Simulation summary

r2SCAN+rVV10 run on magnesium zinc selenide MgZnSe2 (Pmc21) finished: CBM effective mass = 0.18 m_e
r2SCAN+rVV10 run on La8IrAs3Te4 (R-3m) finished: average La Bader charge = 1.58 e, average Ir Bader charge = -2.13 e, average As Bader charge = -1.76 e, average Te Bader charge = -1.32 e
r2SCAN+rVV10 run on rubidium sodium gold arsenide RbNaAuAs (P21/m) finished: absolute value of the nuclear quadrupole coupling constant of sodium = 1.40 MHz, highest pure quadrupole resonance frequency of sodium = 0.712 MHz, EFG Vzz (As) = -9.15 ×10²¹ V/m², EFG asymmetry (As) = 0.35, absolute value of the nuclear quadrupole coupling constant of arsenic = 68.8 MHz, highest pure quadrupole resonance frequency of arsenic = 35.1 MHz
r2SCAN+U run on barium dysprosium cobalt oxide BaDy2CoO5 (Pnma) (remark: 4f levels left out) finished: theoretical VBM–CBM gap = 2.90 eV
DFT (r2SCAN) run on zirconium iron nickel antimonide Zr2FeNiSb2 (R3m) finished: theoretical smallest direct gap including spin–orbit coupling (SOC) = 1.17 eV
DFT (r2SCAN) run on intermetallic Sc3Au2Zn7 (R-3m) finished: distance between nearest zinc atoms = 2.55 Å, shortest Au–Zn distance = 2.66 Å, shortest Sc–Zn distance = 2.98 Å, shortest Sc–Au distance = 3.01 Å
r2SCAN+rVV10 run on C2H4Cl2 (Pnma) finished: CBM effective mass = 2.70 m_e
r2SCAN+rVV10 run on InSb3 (Amm2) finished: electron occupation of the 5s subshell per indium atom = 1.3, occupied In 5s band centre relative to EF = -5.22 eV, electron occupation of the 5p subshell per indium atom = 1.8, electron occupation of the 5s subshell per antimony atom = 1.7, occupied Sb 5s band centre relative to EF = -9.12 eV, electron occupation of the 5p subshell per antimony atom = 3.2
DFT (r2SCAN) run on lithium copper platinum oxide Li2CuPtO4 (P2/m) finished: energy separation to the next valence band of the same spin = 0.09 eV
DFT (r2SCAN) run on intermetallic V4Mo3Ru (Pmmm) finished: electron occupation of the 3d subshell per vanadium atom = 3.8, occupied V 3d band centre relative to EF = -1.99 eV, electron occupation of the 4d subshell per molybdenum atom = 5.4, occupied Mo 4d band centre relative to EF = -2.37 eV, electron occupation of the 4d subshell per ruthenium atom = 7.3, occupied Ru 4d band centre relative to EF = -3.20 eV
DFT (r2SCAN) run on Sc2Pt2Zn3 (C2/m) finished: D(EF) = 0.49 per eV per atom
DFT (r2SCAN) run on intermetallic Ni5Rh5Pt2 (C2/m) finished: distance between nearest nickel atoms = 2.58 Å, shortest Ni–Rh distance = 2.58 Å, shortest Ni–Pt distance = 2.61 Å
DFT (r2SCAN) run on intermetallic BaSrPd4 (F-43m) finished: spectral reflectance R(λ) at 450 nm = 41 %, spectral reflectance R(λ) at 550 nm = 58 %, spectral reflectance R(λ) at 633 nm = 52 %, spectral reflectance R(λ) at 650 nm = 51 %
r2SCAN+rVV10 run on thallium indium neptunium chloride TlIn2NpCl6 (C2/m) finished: m*_DOS (electrons) = 2.0 m_e, effective conduction band density of states (300 K) = 6.9e+19 cm⁻³, ΔE to next CB (same spin) = 0.01 eV, hole DOS effective mass = 21 m_e, 300 K effective density of valence-band states NV = 2.4e+21 cm⁻³, energy separation to the next valence band of the same spin = 0.15 eV
DFT (r2SCAN) run on scandium zirconium zinc nitride Sc2ZrZnN (P4/mmm) finished: reflectance trough wavelength = 660 nm, R_min at the reflectivity dip = 44 %
DFT (r2SCAN) run on intermetallic Nb4Rh5In (P4/mmm) finished: absorption cross section per unit volume of a small sphere in water from 400 to 700 nm = 11 μm²/μm³, absorption cross section per unit volume of a small sphere in water from 700 to 1350 nm = 4.7 μm²/μm³